First-principles data

Crystal; Symmetry; Functional; Spin-spiral stabilisation energy relative to the most stable collinear order (generalised Bloch theorem) [meV per magnetic atom]
Ti2MnMgO6; R3; LDA+U, by the generalised Bloch theorem; 0.0